Calculated properties

- Zn-Ti co-doped wurtzite AlN with 16.7% Zn and 16.7% Ti on the cation sites, 0 GPa, Al32Zn8Ti8N48 quasirandom supercell, single configuration, one polar domain: HSE (remark: not checked against measurements) elastic constant C11 341 GPa, elastic constant C12 142 GPa, elastic constant C13 121 GPa, elastic constant C33 296 GPa, elastic constant C44 99 GPa
- Ca-Hf co-doped wurtzite AlN with 16.7% Ca and 16.7% Hf on the cation sites, single-domain (0001) epitaxial film, -2% biaxial strain, alloy modeled by one Al32Ca8Hf8N48 SQS: r²SCAN (remark: not checked against measurements) elastic constant C11 286 GPa, elastic constant C12 139 GPa, elastic constant C13 120 GPa, elastic constant C33 265 GPa, elastic constant C44 71 GPa
- Tm-doped polar orthorhombic ZrO2 (Pca2₁) with Tm on 18.8% of cation sites and charge-compensating vacancies on 4.69% of O sites, zero stress, single Zr26Tm6O61 SQS, single domain, axis 1 ∥ long axis, axis 3 ∥ P (fluorite reference): GGA-PBEsol (remark: not checked against measurements; the polar phase is strongly distorted) elastic constant C11 303 GPa, elastic constant C22 377 GPa, elastic constant C33 353 GPa, elastic constant C23 128 GPa, elastic constant C13 86 GPa, elastic constant C12 128 GPa
- Gd-doped polar orthorhombic Hf0.5Zr0.5O2 (Pca2₁) with Gd on 12.5% of cation sites and charge-compensating vacancies on 3.12% of O sites, zero stress, single Hf14Zr14Gd4O62 SQS, single domain, axis 1 ∥ long axis, axis 3 ∥ P (fluorite reference): DFT-LDA (remark: not checked against measurements) elastic constant C11 351 GPa, elastic constant C22 386 GPa, elastic constant C33 387 GPa, elastic constant C23 141 GPa, elastic constant C13 134 GPa, elastic constant C12 159 GPa
- Ba,Nb-codoped polar orthorhombic ZrO2 (Pca2₁) with 3.12% Ba and 6.25% Nb on the cation sites, zero stress, single Zr29Nb2BaO64 SQS, single domain, axis 1 ∥ long axis, axis 3 ∥ P (fluorite reference): r²SCAN (remark: not checked against measurements) elastic constant C11 303 GPa, elastic constant C22 358 GPa, elastic constant C33 344 GPa, elastic constant C23 118 GPa, elastic constant C13 85 GPa, elastic constant C12 117 GPa
- Zn,W-codoped polar orthorhombic ZrO2 (Pca2₁) with 3.12% Zn and 3.12% W on the cation sites, zero stress, single Zr30ZnWO64 SQS, single domain, axis 1 ∥ long axis, axis 3 ∥ P (fluorite reference): DFT-LDA (remark: not checked against measurements) elastic constant C11 380 GPa, elastic constant C22 380 GPa, elastic constant C33 363 GPa, elastic constant C23 129 GPa, elastic constant C13 121 GPa, elastic constant C12 156 GPa
- wurtzite GaN with Sc on 29.2% of the cation sites, stress-free, one quasi-random Ga34Sc14N48 cell, single domain: GGA-PBEsol (remark: not checked against measurements) elastic constant C11 280 GPa, elastic constant C12 136 GPa, elastic constant C13 118 GPa, elastic constant C33 244 GPa, elastic constant C44 74 GPa
- Al-doped polar orthorhombic HfO2 (Pca2₁) with Al on 12.5% of cation sites and charge-compensating vacancies on 3.12% of O sites, biaxially strained (-2%) (001) film, one Hf28Al4O62 special quasi-random supercell, monodomain state, direction 1 the long axis and direction 3 the polar axis, with P measured from fluorite: r²SCAN (remark: not checked against measurements; a more distorted form of the stress-free polar phase is lower) elastic constant C11 325 GPa, elastic constant C22 385 GPa, elastic constant C33 386 GPa, elastic constant C23 131 GPa, elastic constant C13 78 GPa, elastic constant C12 147 GPa